Computed values

When ordered Mo₀.₇₅W₀.₂₅Te₂ (Imm2, No. 44) (-2.4% uniaxial deformation along [100], cell otherwise fixed) is calculated with DFT (LDA) (remark: doubtful), the electron effective mass is 0.42 m_0.
We ran DFT-r2SCAN on BeAs₂ (C2/c, No. 15) (at a pressure of 4 GPa) (remark: doubtful) and found that its electron effective mass is 0.38 m_0.
We ran HSE06+D3 on Ga₆Al₂Se₅S₃ (P3m1, No. 156) (biaxial ε_∥ = +1.5%, (0001) plane) and found that its electron effective mass is 0.63 m_0.
When Na3TeF (Pm-3m) (+1.5% biaxial strain in the (001) plane) is calculated with DFT-HSE06, the electron effective mass is 0.25 m_0.
We ran HISS on LiSc2BiO6 (R3) (-0.75% biaxial strain in the (0001) plane) (remark: doubtful) and found that its electron effective mass is 0.83 m_0.
When BaAl₂GeO₆ (R3̄, No. 148) is calculated with DFT-r2SCAN, the electron effective mass is 0.56 m_0.
We ran DFT-PBEsol on B8 magnesium telluride (uniaxial strain ∥ [112̄0]: -1%) and found that its electron effective mass is 0.28 m_0.
We ran DFT-r2SCAN on YLuSc₂O₆ (P3̄m1, No. 164) and found that its electron effective mass is 0.90 m_0.
When strontium monoxide (SrO) (P6₃/mmc, No. 194) (biaxial ε_∥ = -2%, (112̄0) plane) is calculated with DFT (LDA) (remark: doubtful), the electron effective mass is 0.69 m_0. In the lab, unstrained SrO (Fm-3m) shows an electron mass of 0.77 m_e (polaron, Hall mobility).
We ran GLLB-SC on Cd5ZnSSe5 (P3m1) (-3% biaxial strain in the (0001) plane, other dimensions held) and found that its electron effective mass is 0.12 m_0.
When SrAg2GeS4 (Pmn21) (+3% biaxial strain in the (100) plane, other dimensions held) is calculated with DFT-r2SCAN, the electron effective mass is 0.23 m_0.
We ran PBEsol+SOC on GaBN₂ (P3m1, No. 156) and found that its electron effective mass is 0.38 m_0.
When RaAgSH (P4/nmm, No. 129) is calculated with TASK, the electron effective mass is 0.35 m_0.
We ran HSE06+D3 on CS2 (Pbcn) (remark: doubtful) and found that its electron effective mass is 1.52 m_0.
We ran DFT-r2SCAN on BaMgAg₂V₂O₈ (P3̄, No. 147) and found that its electron effective mass is 3.55 m_0.
When zinc metasilicate (ZnSiO₃) (R3c, No. 161) is calculated with PBEsol+U, the electron effective mass is 0.32 m_0.
When PbIBr₂ (C2/m, No. 12) is calculated with DFT (LDA), the electron effective mass is 0.61 m_0.
When silver(I) cyanide (AgCN) (R3m, No. 160) ((112̄0) plane strained biaxially by +1%, remaining dimensions unchanged) is calculated with HSE06+D3, the electron effective mass is 0.68 m_0.
We ran DFT-r2SCAN on SbNO (I2₁2₁2₁, No. 24) and found that its electron effective mass is 0.45 m_0.
When Ca₂ZrO₂Se₂ (I4/mmm, No. 139) is calculated with DFT-PBEsol, the electron effective mass is 0.61 m_0.
We ran DFT-PBEsol on SrPbLa2CoTe2O12 (R3) (on the lattice of BaSrLa2CoTe2O12) (remark: doubtful: the gap is so narrow that the bands may be inverted) and found that its electron effective mass is 6.84 m_0.
When 1T-platinum disulphide (P3̄m1, No. 164) (+4.5% shear, axes [112̄0] and [0001]) is calculated with DFT-r2SCAN (remark: doubtful), the electron effective mass is 0.30 m_0.
We ran DFT-PBEsol on CsCl-type strontium monotelluride (Pm3̄m, No. 221) (at a pressure of 1 GPa) (remark: doubtful: the gap is so narrow that the bands may be inverted) and found that its electron effective mass is 0.35 m_0.
We ran MVS on carbon dioxide (CO₂) (P4₂/mnm, No. 136) (at a pressure of 6 GPa) and found that its electron effective mass is 0.79 m_0.
We ran HSE06+D3(BJ) on CBr3F (Pnma) (remark: doubtful) and found that its electron effective mass is 1.38 m_0.
When MgHg₂ZnTe₄ (P4̄m2, No. 115) (uniaxial strain ∥ [001]: -0.5%) is calculated with DFT-HSE06, the electron effective mass is 0.08 m_0.
When ordered Mg₀.₈Zn₀.₂S (R3m, No. 160) (uniaxial strain ∥ [112̄0]: +0.75%) is calculated with DFT-r2SCAN, the electron effective mass is 0.27 m_0.
We ran DFT-PBEsol on Na₃Mn₂SbO₆ (C2/m, No. 12) (remark: doubtful: the gap is so narrow that the bands may be inverted) and found that its electron effective mass is 0.39 m_0.
When Ag₂ScAlSTe₃ (P1, No. 1) is calculated with DFT-PBEsol, the electron effective mass is 0.72 m_0.
We ran DFT-HSE06 on Sr₂BiPO₆ (Cmc2₁, No. 36) and found that its electron effective mass is 0.90 m_0.
When CuGa₂AsSe₂ (I4̄m2, No. 119) is calculated with EV93 (remark: doubtful: the gap is so narrow that the bands may be inverted), the electron effective mass is 0.05 m_0.
When Cd₇STe₆ (I4̄m2, No. 119) is calculated with mBEEF, the electron effective mass is 0.10 m_0.